Calculated properties

According to SOGGA, the (101) surface of Ta4GaB (P4/mcc) (9.6 Å film) (remark: doubtful: it includes the strain energy of another functional's geometry) has a γ_surf of 3.3 J/m2.

At the HISS level, the (001) face of SrNi2In2 intermetallic (No. 12) (9.6 Å thick film) (remark: doubtful: it includes the strain energy of another functional's geometry) shows a γ_surf of 1.0 J/m2.

According to HSE06, the (100) face of ordered Sb2Se0.5Te2.5 (No. 44) (4.3 Å thick film) (remark: doubtful: it includes the strain energy of another functional's geometry) has a γ_surf of 0.1 J/m2.

At the HSE06 level, the (100) face of Sn2HgBi2 intermetallic (No. 127) (12.9 Å thick film) (remark: doubtful: it includes the strain energy of another functional's geometry) shows a γ_surf of 0.2 J/m2.

According to mBEEF, the (100) face of Sc2Au2Zn3 intermetallic (No. 12) (8.8 Å thick film) (remark: doubtful: it includes the strain energy of another functional's geometry) has a γ_surf of 1.4 J/m2.

According to r²SCAN, the (11-20) face of TiSi2C3 (No. 156) (9.4 Å thick film) has a γ_surf of 2.3 J/m2.

At the PBEsol level, the (11-20) face of Ta4C2SbAs (No. 187) (8.3 Å thick film) shows a γ_surf of 2.4 J/m2.

According to r²SCAN+SOC, the (110) face of SrLaAgIn intermetallic (No. 216) (5.5 Å thick film) (remark: doubtful: it includes the strain energy of another functional's geometry) has a γ_surf of 0.6 J/m2.